Formula & Symmetry & System & Functional & S Bader charge [e] & Sulfur atomic volume V from Bader partitioning [Å³] \\
\hline
titanium trialuminide & I4/mmm & S trapped at a vacancy of Ti, 3 Ti and 9 Al neighbouring S, after migration of one Al from its own sublattice to that of Ti & DFT-r2SCAN & -1.45 & 20.2 \\